DFT results

Calculations on F-for-O substitution in a monoclinic HfO2(010) stack with TiN(001) electrodes on both sides (2.1 Å from the outermost atomic plane of the electrode at interface 1, coordinated by 3 Hf and 1 Ti, 9.4×10¹³ cm⁻²) with LAK (remark: one site in one model; includes another atom's leaving its site; includes a wider rearrangement of the stack; not checked against measurements) yield a formation energy at the metal gate Fermi level, chemical potentials from F2 and O2 molecules of -0.61 eV.
Calculations on Al substituting for N in a TiN(001)/monoclinic ZrO2(010)/TiN(001) stack carrying 5.5 extra O atoms per nm² (z = 2.0 Å from the electrode's outer plane, interface 1, 5 Ti coordination, 9.2×10¹³ cm⁻²) with LAK (remark: one site in one model; the defect moves or rebonds away from this site; includes another atom's leaving its site; not checked against measurements) yield a formation energy at the electrode's Fermi level (against fcc Al and N2 molecules) of -1.91 eV.
Calculations on N_C in a stack of (001)-oriented m-HfO2 between (001)-oriented Ti3AlC electrodes (within the electrode, d = 2.1 Å from interface 1, site with 6 Ti bonds, 7.5×10¹³ cm^-2) with HSE06 hybrid DFT (remark: one site in one model; run without spin; not checked against measurements) yield a formation energy at the electrode's Fermi level (against N2 molecules and graphite) of -1.70 eV.
Calculations on C on O's site in a stack of amorphous HfO2 and amorphous SiO2 between TiN(001) electrodes with 1.7 more O per nm² (interface 1 (electrode/a-HfO2), 2.1 Å from the electrode's outer plane, site bound to 2 Hf + 1 Ti, 8.6×10¹³ /cm²) with r2SCAN meta-GGA (remark: one site in one model; includes a wider rearrangement of the stack; not checked against measurements) yield an E^f(EF = EF,electrode) with atomic chemical potentials μ from graphite and molecular O2 of 7.07 eV.
Calculations on an O vacancy in a stack of orthorhombic Hf0.5Zr0.5O2 between W(001) electrodes (6.8 Å from the surface atomic plane of the electrode at interface 1, on an orthorhombic Hf0.5Zr0.5O2 site coordinated to 2 Hf and 1 Zr, areal concentration 7.5×10¹³ cm⁻²) with r2SCAN meta-GGA (remark: one site in one model; not checked against measurements) yield a defect formation energy at the electrode Fermi level, referenced to O2 molecules of 6.53 eV, an energy change on transferring O from this site to an interstitial site within the gate metal (negative if favorable) of 6.14 eV and a ΔE(O: this site → nearer interface), negative if favorable of 1.46 eV.
With LAK, we obtain for the La_Hf defect in an MIM stack of orthorhombic Hf0.5Zr0.5O2 between TiN(111) electrodes with an excess of 5.6 O/nm² (z = 2.8 Å from the electrode's outer plane, interface 1, 7 O coordination, 6.3×10¹³ cm⁻²) (remark: one site in one model; not checked against measurements) a defect formation energy (DFE) at the electrode's EF, w.r.t. La(dhcp) and Hf(hcp) of -0.42 eV.
With r2SCAN meta-GGA, we obtain for an O vacancy in an m-HfO2(001) stack contacted on both sides by TaN(001) electrodes (2.0 Å from the outermost atomic plane of the electrode at interface 1, coordinated by 2 Hf and 1 Ta, 7.5×10¹³ cm⁻²) (remark: one site in one model; the defect moves or rebonds away from this site; not checked against measurements) a defect formation energy at the electrode Fermi level, referenced to O2 molecules of 4.99 eV, an energy change on transferring O from this site to an interstitial site within the gate metal (negative if favorable) of 2.68 eV, an energy change on transferring O from this site to a pre-existing N vacancy in the gate metal (negative if favorable) of 2.27 eV and a ΔE(O: this site → nearer interface), negative if favorable of -1.37 eV.
Calculations on an O vacancy in a sandwich of monoclinic HfO2(010) between Pt(111) electrodes (in m-HfO2, 7.1 Å from the outermost atomic plane of the electrode at interface 1, coordinated by 3 Hf, 9.4×10¹³ cm⁻²) with HSE06 hybrid DFT (remark: one site in one model; includes a wider rearrangement of the stack; a lone defect's would differ; includes a false magnetism of the electrode; far spins add noise; not checked against measurements) yield a defect formation energy at the electrode Fermi level, referenced to O2 molecules of 4.91 eV, an energy change on transferring O from this site to an interstitial site within the gate metal (negative if favorable) of 6.07 eV and a ΔE(O: this site → nearer interface), negative if favorable of 2.71 eV.
Calculations on N on O's site in a stack of amorphous HfO2 between W(110) electrodes with 6.2 more O per nm² (1.3 Å from the electrode's outer plane at interface 1, at a site bonded to 1 Hf + 2 W, 8.8×10¹³ per cm²) with DFT (PBEsol) (remark: one site in one model; not checked against measurements) yield a formation energy at the metal gate Fermi level, chemical potentials from N2 and O2 molecules of 1.90 eV.
With HSE06 hybrid DFT, we obtain for Y in place of Al in the a-Al2O3 stack between Mo(110) electrodes, with an added 6.2 O/nm² (z = 2.4 Å from the electrode's outer plane, interface 1, 5 O coordination, 8.9×10¹³ cm⁻²) (remark: one site in one model; a hybrid's energy for a metal is a doubtful reference; not checked against measurements) a formation energy at the electrode's Fermi level (against hcp Y and fcc Al) of -0.90 eV.